PBEsol+DMFT gives Ti₂PdNi₃Al₂ [P3m1, #156] (-1% uniaxial strain parallel to [11̄00]) a largest screened d-shell local moment in the paramagnetic phase of 0.139 μB, a highest instantaneous on-site magnetic moment of the d electrons of 1.622 μB and an effective mass enhancement of 1.182. PBEsol+DMFT predicts that VFe2Pd6 [Fmmm] (-3% uniaxial strain along [001]) has a largest screened d-shell local moment in the paramagnetic phase of 2.563 μB and a highest instantaneous on-site magnetic moment of the d electrons of 2.782 μB.